near-interface trivalent silicon (two Si back bonds, one O back bond), HfSiO4 on Si(001), 0.7 Å into the Si from interface 1, the upper (001) face of Si against HfSiO4, total charge +1, reaction: Si-H → bare Si + H in a nearby bond / HSE06 + transition-state theory with a kT/h prefactor (remark: one path at one site in one model; this method missed its lab check) / log10(k_rev/s⁻¹) with zero-point energy correction at 125 °C: 3.7 / log10(k_rev/s⁻¹) with zero-point energy correction at 400 °C: 7.7
C dangling bond with three Si back bonds near the interface of SiO2 on 4H-SiC{0001} polar faces, 0.8 Å into the 4H-SiC from interface 2, the C face, (000-1), of 4H-SiC against SiO2, total charge +1, reaction: among the atoms of C-H + H on an anion, a step that breaks O-H and forms C-H / HSE06 + transition-state theory with a kT/h prefactor (remark: one path at one site in one model; a more direct path may be much lower; this method missed its lab check) / log10(k_rev/s⁻¹) with zero-point energy correction at 125 °C: 8.4 / log10(k_rev/s⁻¹) with zero-point energy correction at 400 °C: 10.5
a regular Si-Si bond near the interface of SiO2 on Si0.75Ge0.25(001) strained to Si, 1.5 Å into the Si0.75Ge0.25 from interface 1, total charge 0, reaction: Si-Si + HF → Si-F + H-Si / RPBE + transition-state theory with a kT/h prefactor (remark: one path at one site in one model; not checked against measurements) / log10(k_rev/s⁻¹) with zero-point energy correction at 125 °C: -6.6 / log10(k_rev/s⁻¹) with zero-point energy correction at 400 °C: 1.6
threefold-coordinated Si atom (O_3≡Si•) near the interface of SiO2 on Si(001) (model 4), 3.3 Å into the amorphous SiO2 from interface 1, total charge 0, reaction: Si• + H2O → Si-OH + H / HSE06 + transition-state theory with a kT/h prefactor (remark: one path at one site in one model; the bonds that change differ from those named; a higher saddle may be missing; only one step of a longer route, starting from an intermediate; not checked against measurements) / log10(k_rev/s⁻¹) with zero-point energy correction at 125 °C: 3.2 / log10(k_rev/s⁻¹) with zero-point energy correction at 400 °C: 7.4
two-Al-backed O dangling-bond trap near the amorphous Al2O3/single-layer MoS2 interface, 1.7 Å into the amorphous Al2O3 from interface 1, total charge 0, reaction: O-H + H′2 → O-H′ + HH′ / HISS + transition-state theory with a kT/h prefactor (remark: one path at one site in one model; an end point may not be fully relaxed; not checked against measurements) / log10(k_rev/s⁻¹) with zero-point energy correction at 125 °C: -2.3 / log10(k_rev/s⁻¹) with zero-point energy correction at 400 °C: 4.2
oxygen vacancy (V_O) in the vicinity of the Al2O3/Al0.25Ga0.75N(0001) interface, 1.7 Å into the amorphous Al2O3 from interface 2, the N face, (000-1), of Al0.25Ga0.75N against Al2O3, total charge +1, reaction: H in the O vacancy → the vacancy + H on a nearby anion / HSE06 + transition-state theory with a kT/h prefactor (remark: one path at one site in one model; a higher saddle may be missing; the products have a lower arrangement; not checked against measurements) / log10(k_rev/s⁻¹) with zero-point energy correction at 125 °C: 4.8 / log10(k_rev/s⁻¹) with zero-point energy correction at 400 °C: 8.3
regular O atom near the interface of Al2O3 on cation-terminated In0.5Ga0.5As(001), 0.8 Å into the amorphous Al2O3 from interface 2, the lower cation-terminated (001) face of In0.5Ga0.5As against Al2O3, total charge +1, reaction: H in a bond of the channel → H on the interface's O / HSE06 + transition-state theory with a kT/h prefactor (remark: one path at one site in one model; the bonds that change differ from those named; the products have a lower arrangement; not checked against measurements) / log10(k_rev/s⁻¹) with zero-point energy correction at 125 °C: 2.6 / log10(k_rev/s⁻¹) with zero-point energy correction at 400 °C: 7.0
silicon dangling bond back-bonded to three silicon atoms near the interface of HfO2 with Si(001), 0.7 Å into the Si from interface 2, the lower (001) face of Si against HfO2, total charge -1, reaction: Si-H + H in a bond of the channel → bare Si + H2 / HISS + transition-state theory with a kT/h prefactor (remark: one path at one site in one model; the atom ends bonded to another, not bare; only one step of a longer route, starting from an intermediate; the products have a lower arrangement; the same calculation in HSE06 missed its lab check) / log10(k_rev/s⁻¹) with zero-point energy correction at 125 °C: 2.2 / log10(k_rev/s⁻¹) with zero-point energy correction at 400 °C: 6.8
V_O near the a-ZrO2/a-Al2O3 interface, 5.2 Å into the amorphous Al2O3 from interface 1, total charge +2, reaction: H in the O vacancy + H on a nearby anion → the vacancy + H2 / HISS + transition-state theory with a kT/h prefactor (remark: one path at one site in one model; the vacancy has moved by the end; the end differs between HSE06 and r2SCAN; not checked against measurements) / log10(k_rev/s⁻¹) with zero-point energy correction at 125 °C: -25.9 / log10(k_rev/s⁻¹) with zero-point energy correction at 400 °C: -9.8
three-Ga-backed N dangling-bond trap near the HfO2-on-GaN(0001) interface, 1.2 Å into the GaN from interface 2, the N face, (000-1), of GaN against HfO2, total charge 0, reaction: N• + H2 → N-H + H / r2SCAN+rVV10 + transition-state theory with a kT/h prefactor (remark: one path at one site in one model; the released atom ends up bonded, not free; the products have a lower arrangement; not checked against measurements) / log10(k_rev/s⁻¹) with zero-point energy correction at 125 °C: -11.8 / log10(k_rev/s⁻¹) with zero-point energy correction at 400 °C: -1.5
dangling orbital on indium coordinated by two As and one O in the vicinity of the interface that HfO2 forms with the In-terminated (001) surface of InAs, 0.3 Å into the InAs from interface 1, the upper cation-terminated (001) face of InAs against HfO2, total charge 0, reaction: In• + NH3 → In-NH2 + H / r2SCAN + transition-state theory with a kT/h prefactor (remark: one path at one site in one model; the released atom ends up bonded, not free; not checked against measurements) / log10(k_rev/s⁻¹) with zero-point energy correction at 125 °C: 2.5 / log10(k_rev/s⁻¹) with zero-point energy correction at 400 °C: 7.0
SiO2/Si0.5Ge0.5(001) interface with the Si0.5Ge0.5 strained to Si, Si dangling bond (backed by two Si and one Ge, a centre of the Pb family) near the interface, 0.9 Å into the Si0.5Ge0.5 from interface 1, total charge 0, reaction: Si• + H2O → Si-OH + H / r2SCAN + transition-state theory with a kT/h prefactor (remark: one path at one site in one model; the bonds that change differ from those named; the released atom ends up bonded, not free; may include a change elsewhere in the stack; not checked against measurements) / log10(k_rev/s⁻¹) with zero-point energy correction at 125 °C: -0.4 / log10(k_rev/s⁻¹) with zero-point energy correction at 400 °C: 5.3